Computed values

At the r2SCAN level, a (001) slab of silver antimony disulfide (AgSbS<sub>2</sub>) (P2/c, No. 13) (10.8 Å film) shows an electron affinity of 4.0 eV.